Simulation summary

Within DD-RSH-CAM, a C interstitial (C_{i}) in zinc-blende BP is found to have a nearest-neighbour C–B distance, charge state +1 of 1.44 Å, a nearest-neighbour C–B distance, charge state 0 of 1.44 Å and a nearest-neighbour C–B distance, charge state -1 of 1.53 Å. the gas-phase dissociation V(OiPr)2⁻ → V(OiPr)⁻ + OiPr was studied in ωB97M-V//ωB97X-D3(BJ) (remark: not checked against measurements), where its reaction energy for dissociation at 0 K equals 4.45 eV. Within DFT-HSE06, a Ba-for-Al substitution (Ba_{Al}) in wurtzite AlN [P6_3mc] (chemical potentials referenced to the elemental phases) (remark: not checked against measurements) is found to have a formation energy ΔEf with the Fermi level at the center of the bandgap of 6.51 eV, a favoured charge state with the Fermi energy at the middle of the band gap of -1 e, an energy of formation for net charge +2 with the electron chemical potential at the VBM of 6.39 eV, an energy of formation for net charge +1 with the electron chemical potential at the VBM of 6.88 eV, an energy of formation for net charge 0 with the electron chemical potential at the VBM of 7.78 eV and an energy of formation for net charge -1 with the electron chemical potential at the VBM of 9.31 eV. V_O + F near the HfO2/Si(001) interface (0.3 Å into the amorphous HfO2 from interface 1, the upper (001) face of Si against HfO2) was studied in HISS (remark: one site in one model; not checked against measurements), where its binding energy of F relative to a free F atom (positive if bound), charge state +1 before and after binding equals 6.36 eV. A recoiling As atom in GaAs [F-43m] (bonded to 4 Ga, 144-atom cell at 0 K, kicked about 3° off [-1-1-1], 3° from pointing at a bonded neighbour, on a line that passes 0.1 Å from the Ga atom 2.5 Å ahead, one trajectory after a recoil of 10.9 eV) was studied in r2SCAN molecular dynamics, where its potential energy increase ΔU with respect to the ideal lattice after 61.81 fs equals 3.86 eV, its potential energy increase ΔU with respect to the ideal lattice after 89.45 fs equals 7.04 eV, its potential energy increase ΔU with respect to the ideal lattice after 136.28 fs equals 7.43 eV, its potential energy increase ΔU with respect to the ideal lattice after 203.78 fs equals 8.80 eV, its potential energy increase ΔU with respect to the ideal lattice after 301.28 fs equals 7.03 eV and its potential energy increase ΔU with respect to the ideal lattice after 451.28 fs equals 7.58 eV. Within PBEsol ΔSCF on r2SCAN+rVV10 geometries, a C atom (bonded to 3 C and Ru; one of 2 alike) of intact adsorbed tricarbonyl(2,3-dimethylbutadiene)ruthenium on bare RuAl(110) (coverage 1.00 per nm²) (remark: its lab check passed, but had no case like this; at best metastable, as a reacted form is lower; a charge-transfer final state, so the main line may lie higher) is found to have a C 1s core-level binding energy (CLBE, Fermi-level reference, aligned to one measured peak) of 284.77 eV. Within RPBE//r2SCAN+rVV10, the reaction O-SiCl3* + H2O → O-SiCl2(OH)* + HCl (co-reactant's ligand exchange; following O-H* + SiCl4 → O-SiCl3* + HCl; the grafted Si is bonded to one O of the surface) on amorphous SiO2 with 4.1 OH groups per square nanometer (surface cell area 1.45 nm²) (remark: r2SCAN+rVV10 missed its lab check on barriers; a higher saddle may lie on the way; one patch of a glass that a learned potential made) is found to have a transition-state energy relative to the adsorbed state of 1.20 eV, a transition state energy with respect to the isolated reactants of 0.90 eV and an Ea,rev (from adsorbed products) of 1.00 eV. a pair of neutral S and Co atoms in vacuum (lowest-lying state found, central collision (b = 0), energy in the centre-of-mass frame) was studied in scalar-relativistic r2SCAN (remark: not checked against measurements; r2SCAN's free Co atom has a configuration that isn't the lowest in CCSD(T)), where its closest-approach distance at 1 eV equals 1.497 Å, its closest-approach distance at 3 eV equals 1.441 Å, its closest-approach distance at 10 eV equals 1.312 Å, its closest-approach distance at 30 eV equals 1.114 Å and its closest-approach distance at 100 eV equals 0.878 Å. Within r2SCAN ΔSCF on r2SCAN+rVV10 geometries, a C atom (bonded to 3 H and C, and to Ti of the surface; one of 2 alike) of intact adsorbed GaEt3 on clean C54-TiSi2(001) slab (at a coverage of 0.64/nm²) (remark: its lab check passed, but had no case like this; the thin slab distorts; the surface is metastable, as it has a lower form; at best metastable, as a reacted form is lower) is found to have a C 1s core-level binding energy (CLBE, Fermi-level reference, aligned to one measured peak) of 285.00 eV. the gas-phase reaction PMe2(NHMe) → PMe2 + NHMe was studied in PBE0-D3(BJ), where its initial-state P-N bond length for the ligand that is lost equals 1.700 Å, its total Mayer-Wiberg bond order to the leaving ligand equals 0.95, its relaxed force constant of the breaking bond equals 357 N/m, its q_Bader(leaving ligand) in the reactant equals -0.70 e and its bond snapping energy (electronic, unrelaxed fragments) equals 325 kJ mol⁻¹. An O vacancy (charge +1; the missing O was bonded to 1 In and 2 Ga; nearest metals Ga at 1.7 Å, Ga at 2.2 Å, In at 2.2 Å, In at 3.2 Å and Ga at 3.2 Å) in a-InGaO (In:Ga = 3:1) was studied in DFT-r2SCAN (remark: not checked against measurements; a learned potential made the glass; this form is never the stable one in HSE06), where its standard deviation of the complete electron paramagnetic resonance line shape from hyperfine coupling to indium, gallium and hydrogen nuclei equals 73.6 mT, its standard deviation σ of the entire In, Ga and H hyperfine pattern in ESR after removing the nucleus with the largest contribution equals 35.9 mT and its fractional spin participation ratio in a supercell of approximately 180 atoms equals 0.045. Within harmonic transition-state theory on optB88-vdW//rev-vdW-DF2, O-O bond scission in adsorbed O2 to give 2 O* on Ir(111) precovered by 9.7 O nm⁻² (1.03 nm² surface supercell) (remark: the same calculation in rev-vdW-DF2 missed its lab check on clean surfaces' barriers; the layer rearranges into a higher form than its reference, and a lower one may exist; the barrier may be too high, as the path starts above the reactants' lowest state; the search may have missed a lower arrangement of the layer) is found to have a decadic logarithm of the forward rate coefficient in s⁻¹ at 200 °C of 9.3, a decadic logarithm of the forward rate coefficient in s⁻¹ at 300 °C of 9.9 and a decadic logarithm of the forward rate coefficient in s⁻¹ at 400 °C of 10.4. the reaction Si2* → 2 Si* on Si-terminated TaSi2(10-12) was studied in harmonic transition-state theory on r2SCAN+rVV10//rev-vdW-DF2 (remark: the same calculation in rev-vdW-DF2 missed its lab check on barriers; the surface itself rearranges; the saddle has no imaginary mode on a rigid slab), where its decadic logarithm of the forward rate coefficient in s⁻¹ at 200 °C equals 4.0, its decadic logarithm of the forward rate coefficient in s⁻¹ at 300 °C equals 5.6 and its decadic logarithm of the forward rate coefficient in s⁻¹ at 400 °C equals 6.7. Within RPBE, interstitial F at the (211) twin boundary in θ-CuAl2 (1.36 solute atoms per nm²) (remark: not checked against measurements; may include another fault beside the boundary) is found to have a segregation energy at the most favorable site relative to the corresponding bulk CuAl2 site, negative if segregating of -0.38 eV. Within harmonic transition-state theory on optB88-vdW//rev-vdW-DF2, SiHBr3(a) → SiBr3(a) + H(a) on the Mo(110) facet (remark: the same calculation in rev-vdW-DF2 missed its lab check on barriers; it probably has a faster way to split; the saddle is mainly another motion than the bond's breaking; further bonds break past the saddle) is found to have a decadic logarithm of the forward rate coefficient in s⁻¹ at 200 °C of 9.9, a decadic logarithm of the forward rate coefficient in s⁻¹ at 300 °C of 10.3, a decadic logarithm of the forward rate coefficient in s⁻¹ at 400 °C of 10.6, a log10(k_rev/s⁻¹) at 300 °C, per site at unit coverages of -1.8 and a log10 of the probability of reaction per surface impingement from the gas at 300 °C of 0.0. A surface Ti atom (bonded to 5 N, and to O of the adsorbate; 0.2 Å above the adsorbate-free surface's top heavy atom; one of 2 alike) beside reacted H2O2 (split into 2 × OH (on Ti)) on clean TiN(100) (at a coverage of 0.86/nm²) was studied in PBEsol ΔSCF on r2SCAN+rVV10 geometries (remark: its lab check passed, but had no case like this; other products may be lower), where its Ti 2p3/2 relative binding energy (substrate line set to zero) equals 0.71 eV. Cl substituting for Co at the coincidence interface of B20 CoSi(001) with Ta-terminated WC-type TaN(0001) (one solute per 1.54 nm² of interface, lattice-matched at 8:21 surface cells with a 0° twist, mismatch strain of -0.5% and -1.5% taken up by TaN) was studied in DFT-PBEsol (remark: the same calculation in r2SCAN missed its lab check; an idealized interface, with no sites tried inside the TaN; the interface was relaxed in a higher electronic state; the conductor would break within itself first), where its Rice-Wang ΔW_sep per solute, solute retained on the cleaved CoSi surface (< 0 embrittling) equals -4.15 eV. A Zn atom (bonded to 4 O; 2.93 Å from the defect) at interstitial H (charge +1; as a hydroxyl; nearest metals Zn at 2.3 Å, Zn at 2.3 Å, Zn at 2.7 Å, Zn at 2.7 Å and Ga at 2.8 Å) in amorphous indium gallium zinc oxide with an atomic ratio of In:Ga:Zn = 2:1:3 was studied in DFT-r2SCAN (remark: not checked against measurements; a learned potential made the glass; without the cell's charged background, about 0.2 eV higher per unit of positive charge; with the core hole its sign may differ), where its initial-state Zn 1s core-level shift (CLS) from the mean Zn binding energy in the defect-free film equals 0.18 eV and its initial-state contribution to the Zn 1s binding energy shift, referenced to the same atom with no defect present equals -0.11 eV. a single Ti atom adsorbed on a suspended 2H-WS2 monolayer was studied in DFT-HSE06 (remark: the same atoms are lower as another defect; such sites, shapes and spins missed their lab check), where its perpendicular height of the Ti atom above the sheet's outermost atomic plane for q = +1 equals 1.65 Å, its Bader charge of Ti for the defect in charge state +1 equals 1.09 e, its net spin polarization N_↑ − N_↓ in the 0 charge state equals 4 μ_B, its nearest-neighbour Ti–S distance in charge state 0 equals 2.37 Å, its perpendicular height of the Ti atom above the sheet's outermost atomic plane for q = 0 equals 1.53 Å and its Bader charge of Ti for the defect in charge state 0 equals 1.03 e. Within DFT-HSE06, interstitial H near the interface of nitrided SiO2 on 4H-SiC(11-20) (5.3 Å into the 4H-SiC from interface 2, bonded to 1 C + 1 Si at charge +1, bonded to 4 Si at charge -1) (remark: one site in one model; its depth differs with its charge; this method missed its lab check) is found to have an E(+1/-1) − EV in terms of the 4H-SiC valence band edge of 1.82 eV, a +1/-1 ionization level below the CBM of 4H-SiC of 1.31 eV, a trap energy ET − EV for the +1/-1 transition, with respect to the a-SiO2 valence band of 4.42 eV and an EC − Et (+1/-1, a-SiO2) of 3.05 eV. gaseous CH2FBr⁺ (doublet, cation of: bromofluoromethane) was studied in ωB97X-D3(BJ), where its H–C–H interatomic angle equals 114 °. gaseous Ga(C5H10NOS)3 (C5H10NOS has SMILES CCN(CC)C(=O)[S-]) (from the crystal with space group P-1, 2 formula units per primitive cell, hypothetical packing copied from the In analogue) was studied in rev-vdW-DF2, where its magnitude of the molecular dipole equals 1.73 D, its mean r(Ga–O) equals 2.048 Å and its mean r(Ga–S) equals 2.427 Å. Within r2SCAN-D4//ωB97X-D3(BJ), the gas-phase dissociation ZrEt4 → ZrEt3 + C2H5 (remark: not checked against measurements) is found to have a ΔE_diss(0 K) of 2.70 eV. Within r2SCAN+rVV10, a shorted MIM capacitor with Mo(110) electrodes and a tetragonal (P42/nmc) ZrO2(100) dielectric (8 cation planes thick, clamped to the polar phase's lattice, pseudocubic indices, fourfold axis in the plane along the polar phase's long axis, bcc Mo strained to fit the film, abrupt single-domain model) (remark: not checked against measurements) is found to have an E − E_polar for the same capacitor stack of 32 meV per formula unit and a part of the energy relative to the polar capacitor that comes from the two interfaces and the field of -0.02 J/m². Within rev-vdW-DF2, scission of surface-bound CHCCHCHCHC into surface-bound CCHCHCHC and CH on Cu(111) (remark: not checked against measurements) is found to have a reaction energy E_rxn, non-interacting separate adsorbates of 1.26 eV. Within DFT-r2SCAN, an O atom (bonded to 2 Ga and 1 Zn; 3.28 Å from the defect) (the higher in coupling of 2 such) at interstitial H (charge -1; as a hydroxyl; nearest metals Ga at 2.4 Å, Zn at 2.5 Å, Zn at 2.5 Å, Ga at 2.8 Å and In at 3.0 Å) in amorphous indium gallium zinc oxide with an atomic ratio of In:Ga:Zn = 1:4:1 (remark: such values missed their lab check; a learned potential made the glass; it may ionize in a larger cell; metals trap two of the electrons, and in HSE06 such forms are almost never as stable as charge +1) is found to have a ¹⁷O C_Q of 4.39 MHz and a quadrupole asymmetry parameter η of 0.48. Within r2SCAN + harmonic transition-state theory, normal O site near the interface of an amorphous HfO2 film on amorphous InGaZn4O7 (2.0 Å into the amorphous InGaZn4O7 from interface 2, total charge +1, reaction: O-H → H on another O, sought towards the channel's middle) (remark: one path at one site in one model; only H's modes are counted; no tunnelling; not checked against measurements) is found to have a KIE (kH/kD) of the reverse reaction at 125 °C of 3.6 and a KIE (kH/kD) of the reverse reaction at 400 °C of 2.3. Within CCSD(T) with measured sublimation enthalpies and rev-vdW-DF2's formation energy of the solid, the reaction 7/3 Al(CH3)3(g) + TiF4(g) → TiAl(s) + 4/3 AlF3(g) + 7/2 C2H6(g) is found to have a ΔrH(298 K) of -2.74 eV. Within DFT-r2SCAN, a Ga atom (bonded to 4 O; 3.24 Å from the defect) at interstitial H (charge +1; as a hydroxyl; nearest metals Zn at 2.6 Å, In at 2.7 Å, In at 2.8 Å, Ga at 3.2 Å and Ga at 3.2 Å) in low-density amorphous InGaZnO4 (5.53 g/cm³) (remark: such values missed their lab check; a learned potential made the glass; includes a lasting rearrangement of the glass) is found to have a ⁷¹Ga quadrupolar coupling constant C_Q of 19.7 MHz and a quadrupole asymmetry parameter η of 0.73. Within r2SCAN+rVV10, the reaction AcOH → OAc* + H* (by O-H scission; AcOH = acetic acid) on pristine W(110) (1.13 nm² surface unit cell) is found to have an O–H separation at the saddle point for the bond that breaks of 1.28 Å, a lower bound on ν_imag of the transition state of 1167 cm-1 and a ZPE correction to the transition-state energy, relative to the separated reactants of -0.18 eV. The band of the antisymmetric deformation of SiH3 bonded to Si (mixed with the scissor of SiH2 bonded to two Si; 3 modes per cell) at the reacting site after the step Si2H6(g) → Si2H5* + H* (at the two atoms of one dimer (bare Si and bare Si)) on clean Si0.25Ge0.75(001)-2×1 (2.5 nm² supercell) was studied in r2SCAN+rVV10 (remark: not checked against measurements; this method's intensities are noisy on Si and Ge, and weak ones by twofold or more; the product may have lower forms), where its IR intensity per cell from the dynamic dipole normal to the surface equals 65 km/mol. one Fe atom on free-standing monolayer h-BN with a six-atom hole (one ring) whose 6 rim atoms each carry one H (at the transition state for passing through) was studied in r2SCAN+rVV10 (remark: a lower path may be missing), where its E_def of the sheet equals 0.91 eV.